First-principles data

Task: estimate the r²SCAN+rVV10 result for triclinic NpRbH2Br8 (#2).
Answer: mh* (∥ b) 2.9 m_e

Task: estimate the r²SCAN+U result for triclinic Pd3NiK2F12 (#1).
Answer: mh* at 2° from [1−1−1] 0.48 m_e, mh* at 3° from [1−11] 16 m_e and mh* at 17° from [11−1] 29 m_e

Q: What does r²SCAN+rVV10 give for monoclinic C8H12CdN10O2 (#9)?
A: The mh* at 7° from [101] is 11 m_e, the mh* (∥ b) is 14 m_e and the mh* at 12° from [10−1] is 28 m_e.

Q: What does r²SCAN+U give for pyroxene MnNaGe2O6?
A: The hole effective mass at 6° from the normal to the ab plane is 1.6 m_e, the mh* (∥ b) is 14 m_e and the hole band mass in a direction inclined at 6° to [100] is 18 m_e.

Task: estimate the r²SCAN+rVV10 result for C15H21NO3 (P21).
Answer: mh* (∥ b) 25 m_e

Task: estimate the r2SCAN result for Cs2Cu2HfS4 (C2/m).
Answer: mh* (∥ b) 0.42 m_e and hole mass along the a-axis 1.3 m_e

Q: What does r2SCAN give for RhSi3P3 (P21)?
A: The mh* (∥ b) is 0.37 m_e, the hole band mass in a direction inclined at 12° to [100] is 1.3 m_e and the hole effective mass at 12° from the normal to the ab plane is 2.4 m_e.

Task: estimate the r²SCAN+U result for monoclinic PtCoY2O6 (#14).
Answer: mh* (5° from c) 1.5 m_e, mh* (∥ b) 1.9 m_e and hole eff. mass (5° from bc-plane normal) 3.6 m_e